1. a Ti vacancy in a stack of amorphous HfO2 and amorphous SiO2 between TiN(001) electrodes with 1.7 more O per nm², 4.2 Å inside the electrode from interface 1 (with the amorphous HfO2), at a site bonded to 6 N, 8.6×10¹³ per cm²: GGA-PBEsol (remark: one site in one model; only its sign was checked against measurements) ΔΦ$_{B}$,n (> 0 when the effective work function increases) -0.02 eV
2. O vacancy in Ti$_{3}$AlC(001)/m-HfO$_{2}$(001)/Ti$_{3}$AlC(001), site in the monoclinic-phase HfO$_{2}$ film with 4 Hf bonds, 4.3 Å from the electrode's outermost plane at interface 2, 7.5×10¹³ cm⁻²: HSE06 hybrid DFT (remark: one site in one model; includes a false magnetism of the electrode; only its sign was checked against measurements) ΔΦ$_{B}$,n (> 0 when the effective work function increases) 0.02 eV